{"formula": "ThLi₂Rb₂O₄", "sg": "C2/m", "case": "(010)-plane biaxial strain: +2.25%", "xc": "DSH", "theoretical lowest direct bandgap [eV]": 6.675}
{"formula": "MoScB₂", "sg": "Amm2", "xc": "DFT (PBEsol)", "volume [A^3/atom]": 11}
{"formula": "α-magnesium sesquicarbide", "case": "(001)-plane biaxial strain: -3.6%", "xc": "DFT (PBEsol)", "static dielectric constant": 10}
{"formula": "ordered LuTe₀.₅S₀.₅", "sg": "R-3m", "xc": "r2SCAN meta-GGA", "volume [A^3/atom]": 23}
{"formula": "KCsH₂S₂", "sg": "Pm", "xc": "HSE06 hybrid DFT", "theoretical lowest direct bandgap [eV]": 4.052}
{"formula": "ZnRhNiTa", "sg": "I-4m2", "case": "fixed TaIrRhZn cell", "xc": "DFT-LDA", "density of electronic states g(E) within roughly 0.2 eV on either side of the Fermi level [states/eV per atom]": 0.823, "average electron speed at the Fermi level [10⁵ m/s]": 1.953, "maximum site-projected spin moment [μB]": 0.000}
{"formula": "silver gallium telluride", "sg": "I-42d", "lab value": "band gap 1.32 eV (chalcopyrite, 300 K)", "xc": "GW (G0W0@r²SCAN)", "theoretical bandgap [eV]": 1.3}
{"formula": "ordered Sn₀.₆₂₅Ge₀.₃₇₅", "sg": "P1", "xc": "DFT-LDA", "remark": "doubtful: it includes the strain energy of another functional's geometry", "E_form [eV/atom]": 0.1}
{"formula": "Cd₂Al₄Ca₃", "sg": "P-62m", "xc": "DFT (PBEsol)", "theoretical bandgap [eV]": 0.0}
{"formula": "PbRuTaLi", "sg": "F-43m", "xc": "SCAN", "volume [A^3/atom]": 16}
{"formula": "ordered GeS₁.₅Te₀.₅", "sg": "Pm", "xc": "HSEsol", "theoretical bandgap [eV]": 0.0}
{"formula": "CoNb₂", "sg": "I4/mcm", "xc": "BLYP", "volume [A^3/atom]": 16}
{"formula": "WTiTa₂C₃", "sg": "R3m", "xc": "DFT (PBEsol)", "room-temperature resistivity [μΩ·cm]": 74}
{"formula": "χ-Co₃W", "case": "biaxially strained by +3% in the (10-10) plane, cell otherwise fixed", "xc": "CHGNet 0.3.0 (machine-learned potential)", "remark": "without LO-TO splitting", "top zone-centre optical mode [cm^-1]": 189}
{"formula": "Ga₂NiPtCa", "sg": "I-4m2", "xc": "r²SCAN+rVV10", "volume [A^3/atom]": 17}
{"formula": "layered perovskite Ta₂SrK₂O₇", "case": "6 GPa", "xc": "DSH", "theoretical lowest direct bandgap [eV]": 5.560}
{"formula": "Pb₃Sr₂BaSe₆", "sg": "C2/m", "xc": "r2SCAN meta-GGA", "conduction-band effective mass [m0]": 0.25}
{"formula": "AuCsS", "sg": "Cmcm", "xc": "r2SCAN meta-GGA", "unit cell dimension a [Å]": 7.042, "b lattice parameter [Å]": 8.512, "length of lattice vector c [Å]": 6.801, "ρ [g/cm³]": 5.897, "nearest-neighbor distance averaged over all atoms [Å]": 2.733}
{"formula": "Al₅Ag", "sg": "P-3m1", "xc": "r²SCAN+SOC", "density of electronic states g(E) within roughly 0.2 eV on either side of the Fermi level [states/eV per atom]": 0.361}
{"formula": "Au₃CsSe₂", "sg": "P-3m1", "xc": "HSE06 hybrid DFT", "remark": "doubtful: two programs disagree under PBEsol", "theoretical bandgap [eV]": 3.0}
{"formula": "Al₂Mg₃O₆", "sg": "R3m", "case": "fixed Mg₃Ga₂O₆ cell", "xc": "DSH", "theoretical bandgap [eV]": 6.9}
{"formula": "chalcopyrite copper gallium telluride", "case": "under uniaxial strain of +0.75% in the [001] direction", "xc": "r2SCAN meta-GGA", "min. optical phonon freq. at Γ (imag. as negative) [cm^-1]": 59.96}
{"formula": "AuPtAg₁₀", "sg": "Fmmm", "case": "(100)-plane biaxial strain: +3%", "xc": "DFT (PBEsol)", "density of electronic states g(E) within roughly 0.4 eV on either side of the Fermi level [states/eV per atom]": 0.286, "average in-plane normal stress (+ tensile, − compressive) [GPa]": 5.567}
{"formula": "GaGeSb", "sg": "P-3m1", "xc": "DFT-LDA", "bulk elastic modulus [GPa]": 58}